Computed values

Compound & Case & Theory & Remark & Result \\
\hline
HCl adsorbed on α-cristobalite SiO$_2$(101) with 4.9 Si-H per nm² & coverage 0.61 × 10¹⁴ cm⁻², molecular state & r2SCAN+rVV10 & - & d$_{min}$(H···O) for Cl-H···O hydrogen bonds donated by the adsorbate 1.99 Å; largest change in Cl-H bond length on adsorption 0.014 Å \\
H$_2$O adsorbed on OH-terminated Si(111), with one OH on each top Si atom & coverage 0.87 × 10¹⁴ cm⁻², molecular state & r2SCAN+rVV10 & an idealized termination & shortest O-H···O hydrogen bond length, from surface H to acceptor O 1.64 Å; largest change in O-H bond length on adsorption 0.014 Å \\
iPrOH adsorbed on β-Si3N4(0001) with 6.0 NH2 and 6.0 NH per nm² & coverage 0.67 × 10¹⁴ cm⁻², molecular state & r2SCAN+rVV10 & - & d$_{min}$(H···N) for O-H···N hydrogen bonds donated by the adsorbate 1.86 Å; largest change in O-H bond length on adsorption 0.026 Å \\
H$_2$O bound to hydroxylated α-Al$_2$O$_3$(0001), areal density of bridging OH 15.3/nm² & coverage 0.73 × 10¹⁴ cm⁻², molecular state & r2SCAN+rVV10 & - & shortest hydrogen-to-acceptor distance, O-H···O, with the H from the adsorbate 1.66 Å; largest change in O-H bond length on adsorption 0.035 Å \\